clean (0001)-oriented α-Al2O3 surface, Cl atom (bonded to Zr, and to Al of the surface; Cl-Zr 2.58 Å, Cl-surface Al 2.29 Å) of intact adsorbed ZrCl4, surface coverage 0.73 nm⁻² by r2SCAN ΔSCF on r2SCAN+rVV10 geometries (remark: its lab check passed, but had no case like this) -> Cl 2p3/2 BE (vs. E_vac of the adsorbate-free surface, one-point calibration to experiment) 205.09 eV
amorphous HfO2 with 6.7 OH per 100 Å² of surface, reaction Hf(NMe2)4 → HfC8H24N4(H)* (in which the surface's O-H bond parts, with what it took from the surface in brackets; Hf(NMe2)4 = tetrakis(dimethylamido)hafnium) at a full inhibitor layer of hexanethiol (bound by HexSH + OH* → C6H13S* + H2O; 4.2 per nm²), less one molecule per cell,, in-plane cell area 1.19 nm² by r2SCAN+rVV10 (remark: not checked against measurements; from a constrained structure, not a true saddle; one patch of a glass that a learned potential made; the reference layer relaxed to a lower form; the top may be a constrained point on the way into the layer) -> apparent activation energy relative to the separated reactants -0.39 eV, transition-state destabilization by the inhibitor (positive if raised), inhibited minus uninhibited surface at their respective best sites 2.06 eV
MoF5 on Mo(111) by RPBE//rev-vdW-DF2 (remark: the same calculation in rev-vdW-DF2 missed its lab check on binding energies; some starts fell apart, so it may be short-lived) -> ΔG_ads (harmonic approximation, 200 °C, 10 Pa) -1.97 eV, ΔG_ads (harmonic approximation, 300 °C, 10 Pa) -1.66 eV, ΔG_ads (harmonic approximation, 400 °C, 10 Pa) -1.37 eV
Ru(0001) with 1 ML of H in fcc sites, C atom (in C2H3; bonded to H and C, and to 3 Ru of the surface) of reacted C2H2 (turned into C2H3 (with H from the slab, on Ru)), surface coverage 0.99 nm⁻² by RPBE ΔSCF on r2SCAN+rVV10 geometries (remark: not checked against measurements; other products may be lower) -> C 1s binding energy plus the adsorbate-free surface's work function, minus the 1s binding energy of C bonded to H and C in gas-phase C2H2 -2.49 eV
MFM capacitor at V = 0 (film: Pca21 Hf0.5Zr0.5O2 (001), both electrodes: RuO2 (100) with O termination), 8 cation planes thick, ordered alloy, rutile RuO2 strained to fit the film, abrupt single-domain model, polarization counted from cubic fluorite by RPBE on r2SCAN+rVV10 geometries (remark: the same calculation in HSE06 missed its lab check; sensitive to spin; the film became distorted at an interface) -> electron SBH at the interface on the tail side of the polarization vector 3.34 eV, n-type Schottky barrier with polarisation pointing towards the interface 1.88 eV, depth of the valence-band maximum below the electrode Fermi level (P away from the interface) 0.79 eV, EF − EV at the interface that the polarisation points towards 2.25 eV
thermal ALD of Rh on Rh(111) from Rh(acac)3, then NH3, doses: 10 Pa for 2 s then 100 Pa for 10 s, with 5 s purges, acac: acetylacetonate by a mean-field microkinetic model on rev-vdW-DF2 (worse than guessing on published processes) (remark: this model missed its lab check; the model has no sink for the precursor's carbon, so any that stays limits growth; no sign that the precursor is stable; the precursor may go on decomposing, so the real window may end far lower; the film may be impure) -> atomic layer deposition window, upper temperature (scanned 50–400 °C) 400 °C
restructured a-SiO2 with F after adsorption of 2.8 HF molecules per nm², 1.45 nm² slab cell by r2SCAN+rVV10 (remark: a rebuilt layer, which a real surface needn't reach; from a provisional projection; one patch of a glass that a learned potential made) -> initial-state average ICOHP of the back bonds to O left unbroken, for surface Si that gains 1 added F neighbours -9.03 eV, mean ICOHP of remaining silicon–oxygen back bonds after the modification at surface Si attached to 1 added F -9.22 eV
V_Sn in free-standing phosphorene-like (puckered) monolayer SnS by HSE06 (remark: one charge is never the lowest in HSE06 (negative U); such values missed their lab check) -> trap level Et − Ev (2−/−) 1.00 eV, trap depth Ec − Et (2−/−) 1.23 eV, (-1/-2) charge transition level relative to the vacuum level -4.21 eV
(0001)-oriented β-Si3N4 with surface concentrations of 6.0 × 10¹⁴ NH2/cm² and 6.0 × 10¹⁴ NH/cm², adsorbed product of the step N-H* + Hf(MeCp)2Me(OMe) → N-Hf(MeCp)2(OMe)* + CH4, surface coverage 0.67 nm⁻² by r2SCAN on r2SCAN+rVV10 geometries (remark: the product may have lower forms) -> adsorbate-induced VL shift vs. the surface before adsorption -0.15 eV
RuAl (Pm-3m), free-standing 0.21 nm thick (110) film, 1 atomic layer, 300 K, current along [001] by r2SCAN (remark: not checked against measurements; magnetic here, unlike the bulk, perhaps spuriously) -> G_ball/W (ΔEF = -0.2 eV) 3.45 G₀/nm, G_ball/W (ΔEF = -0.1 eV) 3.39 G₀/nm, G_ball/W (ΔEF = +0.1 eV) 3.30 G₀/nm, G_ball/W (ΔEF = +0.2 eV) 3.18 G₀/nm
bixbyite In2O3 (Ia-3, cubic), Cr_{In} center, In site with O coordination number 6 and average bond distance 2.19 Å, supercell moment 1 μB for charge +2, 2 μB for charge +1 by DD-r2SCAN (remark: from an extrapolated curve; such values missed their lab check) -> ΔE_rel at q = +2, initial geometry q = +1 1.10 eV, SHR in charge state +2, from the geometry of charge state +1 28
gaseous AlH(OH)2⁺, doublet, cation of: hydridodihydroxoaluminium by ωB97X-D3(BJ) (remark: a structure keeps a stray imaginary mode) -> ZPE correction 0.802 eV, highest harmonic frequency 4011 cm^-1
clean (111) surface of copper, band of the antisymmetric Hf-Cl stretch of Cl bonded to Hf (2 modes per cell) at the reacting site after the step HfCl4 → HfCl3* + Cl*, 0.9 nm² per periodic cell by r2SCAN+rVV10 (remark: the product may have lower forms) -> average length of the stretching bonds 2.327 Å, bond-parallel Cartesian force constant k∥ between the two bonded atoms 13.5 eV/Å²
Si-I, vanadium interstitial defect by r2SCAN (remark: a lower state may be missing) -> number of unpaired spins in charge state +2 3, number of unpaired spins in charge state -1 0.0, V site-projected magnetic moment inside the PAW augmentation sphere, defect charge +2 2.08 Bohr magnetons
amorphous InGaZnO4 cooled from the melt at 3 K/ps, O atom (bonded to 2 In and 2 Zn; 2.17 Å from the defect) at interstitial H (charge -1; as H on metal; nearest metals In at 1.8 Å, Zn at 1.9 Å, Zn at 2.1 Å, Zn at 2.3 Å and In at 3.2 Å) by HSE06 on r2SCAN geometries (remark: such values missed their lab check; a learned potential made the glass; usually not the lowest form at this charge; includes a lasting rearrangement of the glass) -> ¹⁷O C_Q 3.30 MHz
ZrO2 in the antipolar Pbca structure with a cation-site Ge doping level of 6.25%, polar-phase (001) in-plane lattice, ε∥ = +1%, this phase in its lowest-energy epitaxial orientation, single quasirandom Zr30Ge2O64 supercell by LDA (remark: not checked against measurements) -> minimum pseudocubic lattice parameter 4.923 Å, intermediate pseudocubic lattice constant 5.048 Å, largest of the three pseudocubic cell lengths 5.280 Å
zinc-blende GeSi, Sn_{Ge} center, ordered model, charge q = 0 by PBEsol (partly with r2SCAN force constants) + T-matrix and Boltzmann transport (remark: the same calculation in r2SCAN missed its lab check; the real, disordered material conducts heat much less well) -> kL (300 K, defect conc. 1e17 cm⁻³) 109 W/(m·K), kL (300 K, defect conc. 1e18 cm⁻³) 107 W/(m·K), phononic thermal conductivity at room temperature with 1 × 10¹⁹ defects per cubic centimetre 97.5 W/(m·K), lattice contribution to the thermal conductivity at room temperature with 1 × 10²⁰ defects per cm³ 64.5 W/(m·K), phonon thermal conductivity at room temperature and a defect density of 1 × 10²¹ cm⁻³ 29.6 W/(m·K)
GaO + H⁺ + 2e⁻ channel in the electron ionization of gas-phase Ga(O)H by ωB97M-V//ωB97X-D3(BJ) (remark: not checked against measurements) -> thermodynamic energy threshold E_thr at 0 K 16.39 eV
oxidation of the Si–Si bond in the silicon cluster model SiH2F–SiH3 by aqueous peracetic acid, 1 M etchant, +3 explicit H2O, multi-step oxidation by PBE0-D3(BJ)/SMD//B3LYP-D4 (remark: this method missed its lab check) -> ΔGRC relative to isolated reactants (T = 25 °C) 24.5 kJ mol⁻¹, Gibbs free energy of the first transition state (Si-O bond formation and 2 H transfers) relative to the separated reactants at 25 °C 33.4 kJ mol⁻¹, free energy of the adduct intermediate relative to the isolated reactants at 25 °C 32.7 kJ mol⁻¹, ΔG‡ of TS2 measured from the separated reactants at 25 °C (Si–O formation with Si–Si and O–O scission and 2 H transfers) 61.5 kJ mol⁻¹, ΔG of the product complex vs. separated reactants (25 °C) -491.4 kJ mol⁻¹
borophosphosilicate glass (BPSG) with 3 B and 2 P atoms per 14 Si atoms (Si28B6P4O75 cell), reaction P-O + H2O → P-OH + H-O of one molecule with one P-O bond, local environment of one typical 1.56 Å bond: 4 O around the attacked P, 1 P and 1 Si around the departing O, with a 151° bond angle at the latter by PBE0-D3(BJ) on r2SCAN+rVV10 geometries (remark: barely checked against measurements; the glass is a bond-switching model; other bonds change too; probably about 0.2 eV too low, to judge by coupled cluster on molecules; the highest of 2 saddles; the H passes by way of another atom; a higher saddle may lie on the way) -> reaction barrier measured from the free molecule and the empty glass 1.37 eV
the reaction H2* → 2 H* on Al/Ni-terminated NiAl(110) precovered with 7.5 Cl per nm², 0.94 nm² cell by optB88-vdW//rev-vdW-DF2 (remark: not checked against measurements) -> reaction energy for separately adsorbed reactants and products -0.49 eV
gas-phase dissociation Si(iBu)F3⁺ → Si(iBu)F2 + F⁺ by ωB97M-V//ωB97X-D3(BJ) (remark: not checked against measurements) -> energy change on dissociation at 0 K 14.14 eV
a shorted capacitor of polar (Pca21) Hf0.5Zr0.5O2 (001) between Mo(110) electrodes, 8 cation planes thick, ordered alloy, bcc Mo strained to fit the film, abrupt single-domain model, polarization counted from cubic fluorite, with 1/2 O removed and 1/2 N added for each outermost cation at its top interface, polarized away from the top interface by PBEsol with a finer k-mesh on r2SCAN+rVV10 geometries (remark: the same calculation in HSE06 missed its lab check) -> electron SBH at the interface on the tail side of the polarization vector 1.26 eV, n-type Schottky barrier with polarisation pointing towards the interface 1.21 eV, depth of the valence-band maximum below the electrode Fermi level (P away from the interface) 2.78 eV, EF − EV at the interface that the polarisation points towards 2.83 eV
baddeleyite (ZrO2), Cu_{Zr} center, charge -2, spin 1/2, about C1 symmetry, nucleus: Zr with 7 O at 2.01 to 2.31 Å, 3.6 Å from the atom with the most spin by PBEsol on HSE06 geometries (remark: hardly checked against measurements for such a metal; the isotropic part lacks core polarization) -> ⁹¹Zr anisotropic hyperfine coupling constant b (A∥ = a + 2b) -1.07 MHz